Computed values

PBE0 run on As4CdSi2Zn (I-4) finished: lowest optical-branch frequency at the BZ center (negative for an imaginary mode) = 64.57 cm^-1
SevenNet-0+D3(BJ) (machine-learned potential) run on CaTlO6I (P312) finished: lowest optical-branch frequency at the BZ center (negative for an imaginary mode) = 51.53 cm^-1
B3LYP run on La2MgO6Zr (R-3), same cell size and shape as MgLa2TiO6 finished: lowest optical-branch frequency at the BZ center (negative for an imaginary mode) = -52.60 cm^-1
PET-OMAD-S (machine-learned potential) run on AgIn2La (R3m) finished: lowest optical-branch frequency at the BZ center (negative for an imaginary mode) = 74.62 cm^-1
GGA-PBEsol run on BaSe2 (barium diselenide) (C2/m) finished: lowest optical-branch frequency at the BZ center (negative for an imaginary mode) = 46.41 cm^-1
r²SCAN run on Ge2Y (P6/mmm) finished: lowest optical-branch frequency at the BZ center (negative for an imaginary mode) = 50.18 cm^-1
HSE run on BeCdPo2 (Pmn2_1) finished: lowest optical-branch frequency at the BZ center (negative for an imaginary mode) = 25.64 cm^-1
MACE-MPA-0 (machine-learned potential) run on C2Fe2Sr (I4/mmm) finished: lowest optical-branch frequency at the BZ center (negative for an imaginary mode) = 89.60 cm^-1
Stillinger-Weber (force field) run on CdSeTeZn (I2_12_12_1), pressurized to 6 GPa finished: lowest optical-branch frequency at the BZ center (negative for an imaginary mode) = 94.07 cm^-1
PET-MAD-S 1.6 (machine-learned potential) run on Ba2O (P4/nmm) finished: lowest optical-branch frequency at the BZ center (negative for an imaginary mode) = 50.93 cm^-1
MACE-MPA-0 (machine-learned potential) run on Ta3V2 (R-3m) finished: lowest optical-branch frequency at the BZ center (negative for an imaginary mode) = 97.84 cm^-1
r²SCAN run on chalcopyrite copper indium telluride, under uniaxial strain of -2% in the [100] direction finished: lowest optical-branch frequency at the BZ center (negative for an imaginary mode) = 50.82 cm^-1
GGA-PBEsol run on In4SnO8 (C2/m), -2.4% uniaxial strain along [001], other dimensions held finished: lowest optical-branch frequency at the BZ center (negative for an imaginary mode) = 59.88 cm^-1, ε∞ (isotropic average) = 4.578, isotropically averaged refractive index n(λ → ∞) = 2.140
HSE run on Ba2IrO4 (I4/mmm), +1% biaxial strain in the (110) plane, other dimensions held finished: lowest optical-branch frequency at the BZ center (negative for an imaginary mode) = 89.27 cm^-1
HSE06+D3(BJ) run on GaInSSe (P6_3mc) finished: lowest optical-branch frequency at the BZ center (negative for an imaginary mode) = 21.55 cm^-1
GGA-PBEsol run on CdCuY (I4mm) finished: lowest optical-branch frequency at the BZ center (negative for an imaginary mode) = 118.7 cm^-1, phonon-limited basal-plane resistivity at room temperature = 34.65 uOhm cm, phonon-limited resistivity along the c axis at room temperature = 48.96 uOhm cm, e-ph coupling constant = 0.795, electronic mean free path at room temperature = 3.942 nm